Simulation summary

BaTe2O6(010) surface (No. 63) was studied in r²SCAN+rVV10, where its surface energy equals 0.89 J/m2. Within r2SCAN, the (100) surface of Y4GaSe3 (I4/mmm) is found to have a surface energy of 0.68 J/m2.